Computed values

* AlGa$_3$In$_2$P$_6$ in P$\bar{4}$m2: DFT-PBEsol elastic tensor component C$_{13}$ 58.92 GPa, elastic tensor component C$_{33}$ 118.7 GPa, elastic tensor component C$_{44}$ 55.12 GPa, ν (Hill average) 0.268, theoretical Vickers hardness (H$_v$, empirical model) 6.496 GPa, polycrystalline P-wave velocity 5.734 km/s
* Cu$_2$IrTi in P4/mmm: DFT-PBEsol elastic tensor component C$_{13}$ 169.9 GPa, elastic tensor component C$_{33}$ 257.5 GPa, elastic tensor component C$_{44}$ 116.4 GPa, unscreened plasma energy averaged over polarisation directions 3.974 eV, ω$_p$ (basal plane) 4.436 eV, c-axis Drude plasma frequency 2.830 eV
* NbNiRu$_2$ in P4/mmm: DFT-PBEsol elastic tensor component C$_{13}$ 226.7 GPa, elastic tensor component C$_{33}$ 376.3 GPa, elastic tensor component C$_{44}$ 184.2 GPa, ν (Hill average) 0.287, polycrystalline P-wave velocity 6.492 km/s, transverse acoustic velocity v$_T$ in polycrystalline form 3.549 km/s
* PbFCl-type lanthanum fluoroselenide: DFT (LDA) elastic tensor component C$_{13}$ 77.28 GPa, elastic tensor component C$_{33}$ 129.1 GPa, elastic tensor component C$_{44}$ 50.37 GPa, ν (Hill average) 0.299, polycrystalline P-wave velocity 4.868 km/s, transverse acoustic velocity v$_T$ in polycrystalline form 2.608 km/s
* CuSnTi$_2$ in P4/mmm: DFT-PBEsol elastic tensor component C$_{13}$ 108.5 GPa, elastic tensor component C$_{33}$ 199.8 GPa, elastic tensor component C$_{44}$ 100.2 GPa, unscreened plasma energy averaged over polarisation directions 4.469 eV, ω$_p$ (basal plane) 4.849 eV, c-axis Drude plasma frequency 3.592 eV
* LiLaSe2 in R-3m, no. 166: DFT-PBEsol elastic tensor component C$_{13}$ 25.36 GPa, elastic tensor component C$_{33}$ 52.16 GPa, elastic tensor component C$_{44}$ 17.96 GPa, ν (Hill average) 0.281, polycrystalline P-wave velocity 3.691 km/s, transverse acoustic velocity v$_T$ in polycrystalline form 2.038 km/s
* Cu$_2$RuW in I$\bar{4}$m2: DFT-PBEsol elastic tensor component C$_{13}$ 210.8 GPa, elastic tensor component C$_{33}$ 397.1 GPa, elastic tensor component C$_{44}$ 97.16 GPa, ν (Hill average) 0.379
* ordered Mg$_{0.5}$Hg$_{0.25}$Zn$_{0.25}$Se in P3m1: DFT-PBEsol elastic tensor component C$_{13}$ 36.45 GPa, elastic tensor component C$_{33}$ 86.40 GPa, elastic tensor component C$_{44}$ 13.72 GPa, ν (Hill average) 0.356, polycrystalline P-wave velocity 3.800 km/s, transverse acoustic velocity v$_T$ in polycrystalline form 1.796 km/s
* lutetium oxysulphide in P6$_3$/mmc: DFT-PBEsol elastic tensor component C$_{13}$ 81.39 GPa, elastic tensor component C$_{33}$ 237.2 GPa, elastic tensor component C$_{44}$ 77.89 GPa, ν (Hill average) 0.281, polycrystalline P-wave velocity 5.034 km/s, transverse acoustic velocity v$_T$ in polycrystalline form 2.780 km/s
* Al4PAs3 in I-42m: DFT (LDA) elastic tensor component C$_{13}$ 59.86 GPa, elastic tensor component C$_{33}$ 117.5 GPa, elastic tensor component C$_{44}$ 55.56 GPa, ν (Hill average) 0.271, theoretical Vickers hardness (H$_v$, empirical model) 6.449 GPa, polycrystalline P-wave velocity 6.262 km/s
* MgO$_3$Sb in R$\bar{3}$: DFT-PBEsol elastic tensor component C$_{13}$ 92.43 GPa, elastic tensor component C$_{33}$ 234.7 GPa, elastic tensor component C$_{44}$ 71.56 GPa, ν (Hill average) 0.283, polycrystalline P-wave velocity 6.869 km/s, transverse acoustic velocity v$_T$ in polycrystalline form 3.777 km/s
* ordered CdSn$_{0.5}$Si$_{0.5}$P$_2$ in I$\bar{4}$: DFT-PBEsol elastic tensor component C$_{13}$ 58.95 GPa, elastic tensor component C$_{33}$ 97.35 GPa, elastic tensor component C$_{44}$ 46.23 GPa, ν (Hill average) 0.297, polycrystalline P-wave velocity 5.139 km/s, transverse acoustic velocity v$_T$ in polycrystalline form 2.763 km/s
* scandium orthoaluminate in R3c: DFT (r2SCAN) elastic tensor component C$_{13}$ 98.25 GPa, elastic tensor component C$_{33}$ 260.2 GPa, elastic tensor component C$_{44}$ 110.5 GPa, ν (Hill average) 0.261, polycrystalline P-wave velocity 9.164 km/s, transverse acoustic velocity v$_T$ in polycrystalline form 5.210 km/s [experiment: ScAlO3 (perovskite, Pnma): longitudinal speed of sound = 10.08 km/s (isotropic aggregate value), transverse speed of sound = 5.72 km/s (isotropic aggregate)]
* BaO$_8$PdV$_2$ in P$\bar{3}$: DFT-PBEsol elastic tensor component C$_{13}$ 31.66 GPa, elastic tensor component C$_{33}$ 82.54 GPa, elastic tensor component C$_{44}$ 42.33 GPa, ν (Hill average) 0.191, polycrystalline P-wave velocity 4.167 km/s, transverse acoustic velocity v$_T$ in polycrystalline form 2.576 km/s
* ordered Rb$_{0.5}$Na$_{0.5}$ZnP in P$\bar{3}$m1: DFT-PBEsol elastic tensor component C$_{13}$ 13.57 GPa, elastic tensor component C$_{33}$ 46.12 GPa, elastic tensor component C$_{44}$ 18.42 GPa, ν (Hill average) 0.220, polycrystalline P-wave velocity 4.682 km/s, transverse acoustic velocity v$_T$ in polycrystalline form 2.806 km/s
* Ag$_2$LaZn in R$\bar{3}$m: hybrid DFT (HSE06) elastic tensor component C$_{13}$ 42.03 GPa, elastic tensor component C$_{33}$ 75.09 GPa, elastic tensor component C$_{44}$ 23.16 GPa, ν (Hill average) 0.331, polycrystalline P-wave velocity 3.484 km/s, transverse acoustic velocity v$_T$ in polycrystalline form 1.752 km/s
* HfHgN$_2$ in R$\bar{3}$m: DFT-PBEsol elastic tensor component C$_{13}$ 95.05 GPa, elastic tensor component C$_{33}$ 498.6 GPa, elastic tensor component C$_{44}$ 9.33 GPa, ν (Hill average) 0.371
* AgCuLa$_2$ in P4/mmm: hybrid DFT (HSE06) elastic tensor component C$_{13}$ 38.59 GPa, elastic tensor component C$_{33}$ 68.37 GPa, elastic tensor component C$_{44}$ 22.27 GPa, ν (Hill average) 0.314, polycrystalline P-wave velocity 3.358 km/s, transverse acoustic velocity v$_T$ in polycrystalline form 1.749 km/s
* TaNbPdNi in P4mm: DFT-PBEsol elastic tensor component C$_{13}$ 173.5 GPa, elastic tensor component C$_{33}$ 301.4 GPa, elastic tensor component C$_{44}$ 103.7 GPa, unscreened plasma energy averaged over polarisation directions 4.515 eV, ω$_p$ (basal plane) 4.775 eV, c-axis Drude plasma frequency 3.944 eV
* Cu$_5$W in R32: DFT-PBEsol elastic tensor component C$_{13}$ 131.1 GPa, elastic tensor component C$_{33}$ 300.2 GPa, elastic tensor component C$_{44}$ 33.98 GPa, maximum local spin moment 0.316 μB, ν (Hill average) 0.391, polycrystalline P-wave velocity 4.720 km/s
* Sc3In3GaN7 in R3m: DFT-PBEsol elastic tensor component C$_{13}$ 98.74 GPa, elastic tensor component C$_{33}$ 394.4 GPa, elastic tensor component C$_{44}$ 110.5 GPa, ν (Hill average) 0.250, polycrystalline P-wave velocity 7.324 km/s, transverse acoustic velocity v$_T$ in polycrystalline form 4.231 km/s
* ordered Lu$_2$Si$_{0.5}$Ge$_{1.5}$O$_7$ in R$\bar{3}$m: DFT-PBEsol elastic tensor component C$_{13}$ 136.6 GPa, elastic tensor component C$_{33}$ 408.1 GPa, elastic tensor component C$_{44}$ 131.1 GPa, ν (Hill average) 0.257, polycrystalline P-wave velocity 6.830 km/s, transverse acoustic velocity v$_T$ in polycrystalline form 3.906 km/s
* BaMgSbH in P3m1: DFT-PBEsol elastic tensor component C$_{13}$ 21.17 GPa, elastic tensor component C$_{33}$ 34.04 GPa, elastic tensor component C$_{44}$ 31.28 GPa, ν (Hill average) 0.210, polycrystalline P-wave velocity 3.807 km/s, transverse acoustic velocity v$_T$ in polycrystalline form 2.305 km/s
* AlMgZn in I4mm: DFT-PBEsol elastic tensor component C$_{13}$ 42.73 GPa, elastic tensor component C$_{33}$ 114.4 GPa, elastic tensor component C$_{44}$ 25.48 GPa, unscreened plasma energy averaged over polarisation directions 9.062 eV, ω$_p$ (basal plane) 9.177 eV, c-axis Drude plasma frequency 8.828 eV
* GeLiP in P3m1: DFT-PBEsol elastic tensor component C$_{13}$ 14.74 GPa, elastic tensor component C$_{33}$ 53.65 GPa, elastic tensor component C$_{44}$ 12.54 GPa, ν (Hill average) 0.246, polycrystalline P-wave velocity 4.818 km/s, transverse acoustic velocity v$_T$ in polycrystalline form 2.796 km/s
* RbZnSb in P-6m2: DFT-PBEsol elastic tensor component C$_{13}$ 5.96 GPa, elastic tensor component C$_{33}$ 36.25 GPa, elastic tensor component C$_{44}$ 10.42 GPa, ν (Hill average) 0.229, polycrystalline P-wave velocity 3.345 km/s, transverse acoustic velocity v$_T$ in polycrystalline form 1.983 km/s
* CaLaIrCu in P3m1: DFT-PBEsol elastic tensor component C$_{13}$ 48.64 GPa, elastic tensor component C$_{33}$ 143.2 GPa, elastic tensor component C$_{44}$ 24.87 GPa, unscreened plasma energy averaged over polarisation directions 3.921 eV, ω$_p$ (basal plane) 2.684 eV, c-axis Drude plasma frequency 5.632 eV
* magnesium tin nitride in I$\bar{4}$2d: DFT-PBEsol elastic tensor component C$_{13}$ 110.7 GPa, elastic tensor component C$_{33}$ 171.9 GPa, elastic tensor component C$_{44}$ 95.21 GPa, ν (Hill average) 0.300, polycrystalline P-wave velocity 6.370 km/s, transverse acoustic velocity v$_T$ in polycrystalline form 3.403 km/s
* Hf3VC2Si2 in P3m1: DFT-PBEsol elastic tensor component C$_{13}$ 128.1 GPa, elastic tensor component C$_{33}$ 317.8 GPa, elastic tensor component C$_{44}$ 154.7 GPa, maximum local spin moment 0.281 μB, ν (Hill average) 0.239, polycrystalline P-wave velocity 5.818 km/s
* ordered AlAs$_{0.25}$P$_{0.75}$ in P3m1: DFT (LDA) elastic tensor component C$_{13}$ 42.05 GPa, elastic tensor component C$_{33}$ 174.1 GPa, elastic tensor component C$_{44}$ 37.21 GPa, ν (Hill average) 0.271, theoretical Vickers hardness (H$_v$, empirical model) 6.937 GPa, polycrystalline P-wave velocity 7.243 km/s
* InGa2Al2Sb5 in I-4m2: DFT (r2SCAN) elastic tensor component C$_{13}$ 38.33 GPa, elastic tensor component C$_{33}$ 81.21 GPa, elastic tensor component C$_{44}$ 38.19 GPa, ν (Hill average) 0.257, theoretical Vickers hardness (H$_v$, empirical model) 4.613 GPa, polycrystalline P-wave velocity 4.310 km/s
* Ag$_2$Ti in P6/mmm: BEEF-vdW elastic tensor component C$_{13}$ 38.43 GPa, elastic tensor component C$_{33}$ 217.6 GPa, elastic tensor component C$_{44}$ 16.51 GPa, ν (Hill average) 0.350, polycrystalline P-wave velocity 4.127 km/s, transverse acoustic velocity v$_T$ in polycrystalline form 1.983 km/s